We ran GGA-PBEsol on CuGe2SSe2 (P3m1) and found that its theoretical VBM–CBM gap is 0.0 eV.

We ran GGA-PBEsol on GdPtAl4Ge2 (R-3m) and found that its theoretical VBM–CBM gap is 0.0 eV.